First-principles data

## AlCl3 adsorbed on Cu(100), with half a layer of Cl in fourfold hollows (c(2×2)), adsorbed without dissociation, 0.99/nm²
rev-vdW-DF2 results
closest bonding distance of adsorbate Al to surface Cl: 2.47 angstrom